{"formula": "CuIrZr4", "sg": "Cmmm", "xc": "DFT-PBEsol", "bulk modulus [GPa]": 143}
{"formula": "Rh5Ti3", "sg": "P4/mmm", "xc": "SevenNet-l3i5 (machine-learned potential)", "remark": "doubtful: it relaxed to a cell whose proportions differ from the given one's by over 8%", "bulk modulus [GPa]": 151}